Computed values

## Ca3Ga3TaSi2O14 (catangasite) (space group P321, trigonal)
r²SCAN+rVV10 results
bulk modulus: 117 GPa

## Al3ErNi2 (space group P6/mmm, hexagonal), interstitial C
BEEF-vdW results
remark: 4f moments left out
binding energy of one added C atom: -1.36 eV
volume that one added C atom takes up: 11.8 Å³
change of the cell's net moment with one C atom added: 0.00 μB

## GaIr2Mn (space group Fm-3m, cubic), (110) facet
RPBE results
adsorption energy of H by RPBE: -0.60 eV

## ordered AgGaSe1.5S0.5 (space group C2, monoclinic)
HSE06+D3 results
magnetic moment: 0.0 μB/atom

## ordered PbTe0.5Se0.5 (space group R-3m, rhombohedral)
the study of doping limits (r²SCAN+rVV10, against HSE06's band edges) results
n-type doping limit below the conduction-band bottom: -0.09 eV
p-type doping limit above the valence-band top: -0.26 eV

## BiInTe (space group Pnma)
r²SCAN+rVV10 results
volume: 35 Å³/atom

## Ir3Y5 (space group P4/ncc, tetragonal), (111) facet
r2SCAN results
work function: 2.9 eV

## BGaNb4 (space group Cmcm, orthorhombic)
r2SCAN results
bulk modulus: 193 GPa

## Rb2U2O7 (rubidium diuranate) (space group P2_1/c, monoclinic), F replacing O
the study of a defect in HSE06 (on r²SCAN's structures) results
defect's deepest level by HSE06, from the nearer band edge: 1.47 eV
dopant donor level below the conduction-band bottom, by HSE06: 1.47 eV

## Au3BaIn3 (space group Pmmn, orthorhombic), (001) facet
r2SCAN results
surface energy: 0.8 J/m2

## Mg2Pd (space group Fd-3m, cubic)
r2SCAN results
formation energy: -0.5 eV/atom

## MgGeAs2 (magnesium germanium arsenide) (space group I-42d, tetragonal), carriers: electrons
PBEsol, with HSE06's band energies results
electron mobility from full matrix elements, along the best axis: 4100 cm²/(V s)
electron mobility in the basal plane, where the crystal is tetragonal, trigonal or hexagonal: 3600 cm²/(V s)
electron mobility along c, where the crystal is tetragonal, trigonal or hexagonal: 4100 cm²/(V s)
weighted electron mobility, the mobility times the density-of-states mass to the power 3/2: 130 cm²/(V s)
momentum relaxation time of electrons: 250 fs
size of the Seebeck coefficient with 10¹⁸ electrons per cm³, by that model: 180 μV/K

## CaO7Ti3 (space group Pnma, orthorhombic)
r2SCAN results
density: 3.37 g/cm³
energy above competing phases: 92 meV/atom
cohesive energy: 6.57 eV/atom

## InKO2 (space group R-3m, rhombohedral)
r2SCAN results
electronic permittivity by r2SCAN: 3.60

## zinc silicate phase II
evGW0 results
calculated band gap: 6.1 eV
measured: Zn2SiO4 (willemite, R-3): band gap 5.4 eV

## CdZn7Se8 (space group F-43m)
r2SCAN results
magnetic moment: 0.0 μB/atom